crystal, case, theory, remark, result
"β-Si₃N₄(0001) (NH₂: 6.0 nm⁻², NH: 6.0 nm⁻²)", "etch step (*N)2(*NH)Zr(NH2) + HF(g) → (*N)2(*NH)ZrF + NH3(g) (HF replacing NH2; Zr in place of the reacting Si atom; the site also has a dative bond to *NH), lateral cell size: 1.50 nm²", r2SCAN+rVV10, this method missed its lab check on barriers; a barrierless path may exist; a higher saddle may lie on the way; the saddle covers only a later part of the step; the saddle may be that of another motion, "energy barrier measured from the path's initial state 0.30 eV; E_TS (relative to separated reactants) -1.71 eV; max(E_later − E_earlier) over all pairs of states on the reaction pathway, desorption included 0.59 eV"
SiI₃OC(CH₃)(CHC(CH₃)(O))* on Si-terminated NiSi₂(111), -, optB88-vdW//rev-vdW-DF2, "the same calculation in rev-vdW-DF2 missed its lab check on binding energies; a lower, chelated state may have been missed", harmonic free energy of adsorption at 10 Pa and 200 °C -0.59 eV; harmonic free energy of adsorption at 10 Pa and 300 °C -0.26 eV; harmonic free energy of adsorption at 10 Pa and 400 °C 0.06 eV
"monoclinic (P21/c) ZrO2 with La on 6.25% of the cation sites, Al on 6.25% of the cation sites and compensating vacancies on 3.12% of the O sites", "stress-free, one quasi-random Zr28La2Al2O62 cell", HSE06 hybrid DFT, not checked against measurements, computed E_gap (counting any defect levels) 5.2 eV
otherwise clean GaAs(111)B-2×2, "reaction CH3* → CH3(g) (desorption of a radical) at a surface As adatom, an adjacent As free of adsorbates, cell area 1.66 nm²", rev-vdW-DF2//r2SCAN+rVV10, not checked against measurements, reaction energy for desorption 0.94 eV
reaction Ni(acac)2* + H* → Ni(acac)* + Hacac* on Ni/Si-terminated NiSi(111), "Hacac: acetylacetone (enol), acac: acetylacetonate", RPBE//rev-vdW-DF2, "an adsorbed state has a lower form, perhaps behind a barrier; only an estimate, as no saddle converged", activation barrier from reactants adsorbed at infinite separation 0.70 eV
aqueous cleavage of the Si-N bond of Si(NHSiH3)3-NH2 (a cluster model of silicon nitride) by HO2⁻ (keeping its O-O bond), "3 added explicit waters, c(etchant) = 1 mol/L, along the associative path", ωB97M-V/SMD//B3LYP-D4, this method missed its lab check, "E_el(INT3, adduct) − E_el(separated reactants) -58.4 kJ/mol; E_el(TS4, Si–N cleavage) − E_el(separated reactants) -42.1 kJ/mol; electronic energy of the product complex relative to the isolated reactants -80.3 kJ/mol"
the gas-phase dissociative ionization e⁻ + POBr → PBr⁺ + O + 2 e⁻, -, ωB97M-V//ωB97X-D3(BJ), not checked against measurements, minimum energy thermochemically required for the reaction at 0 K 15.40 eV
W(CH3)5 adsorbed on Si-terminated tetragonal WSi2(112), -, rev-vdW-DF2, this method missed its lab check, "ΔE_f (vs. W(s), CH₄(g), H₂(g)) 5.05 eV"
oxygen-vacancy–hydrogen complex near the interface of an amorphous SiO₂ film on amorphous InGaZnO₄, "d_int = 6.3 Å (in a-InGaZnO₄, from interface #2)", HISS, one site in one model; an unsure charge correction; a lower structure may be missing; not checked against measurements, "energy released on binding a free H atom, with the Fermi level at the conduction-band minimum of amorphous InGaZnO₄ 2.62 eV"
"wurtzite AlN with La on 25% of the cation sites, with the dopants confined to every second basal plane", "stress-free, Al36La12N48 cell, single domain", r2SCAN meta-GGA, not checked against measurements, "piezoelectric coefficient e33 0.59 C m⁻²; piezoelectric coefficient e31 -0.36 C m⁻²; piezoelectric coefficient e15 -0.64 C m⁻²; e31,f -0.57 C m⁻²"
amorphous InGaZnO4, "O atom (bonded to 2 In and 2 Zn; 3.16 Å from the defect) at an O vacancy (charge 0; the missing O was bonded to 3 In and 1 Zn; nearest metals In at 1.5 Å, In at 2.0 Å, In at 2.4 Å, Zn at 2.5 Å and Zn at 3.1 Å)", HSE06 on r2SCAN geometries, such values missed their lab check; a learned potential made the glass, ¹⁷O quadrupolar coupling constant C_Q 4.12 MHz
gas-phase reaction GaH3 + H2O → GaH2(OH) + H2, -, transition-state theory on ωB97M-V//PBE0-D3(BJ), not checked against measurements; the barrier from the reactants' complex may be much higher, log10 of the rate per molecule in s⁻¹ at a co-reactant partial pressure of 100 Pa and 200 °C -2.0; log10 of the rate per molecule in s⁻¹ at a co-reactant partial pressure of 100 Pa and 300 °C -1.0; log10 of the rate per molecule in s⁻¹ at a co-reactant partial pressure of 100 Pa and 400 °C -0.3
SiO₂ (amorphous), one N2 molecule, rev-vdW-DF2 on r2SCAN+rVV10 geometries, not checked against measurements; a learned potential made the glass, "permeation energy barrier ΔE_perm (top of the easiest pathway through the glass, with the free gas as zero), median value for 5 cells 0.91 eV; median diffusion barrier over 5 cells (highest point on the lowest-barrier path through the glass, relative to the lowest-energy site) 1.14 eV"
gas-phase ion-pair dissociation e⁻ + NiOI → NiI⁺ + O⁻ + e⁻, -, r2SCAN-D4//ωB97X-D3(BJ), not checked against measurements; a ground state's spin is unsure, minimum energy thermochemically required for the reaction at 0 K 10.67 eV
Si(CH₃)(N(C(CH₃)(NCH₃))(CH₃)) surface species on the Ru (0001) facet, -, RPBE//rev-vdW-DF2, the same calculation in rev-vdW-DF2 missed its lab check, "ΔE_form (ref. CH₄(g), NH₃(g), SiH₄(g), H₂(g)) 4.41 eV"
interstitial O in a non-crystalline In-Ga-Zn mixed oxide (In:Ga:Zn = 2:1:1 by moles of metal), "site that forms a peroxide in charge state 0, with one O bonded to Ga at 2.01 Å and In at 2.18 Å and the other to In at 2.20, 2.21 and 2.60 Å", HSE06 hybrid DFT, "a learned potential made the glass; not checked against measurements, and a related check on crystals missed; a single hole may be bound too weakly; one site in one model", (0/-) charge transition level below the CBM 0.36 eV; (-/2-) charge transition level below the CBM 0.87 eV; (0/-) charge transition level above the VBM 2.10 eV; (-/2-) charge transition level above the VBM 1.59 eV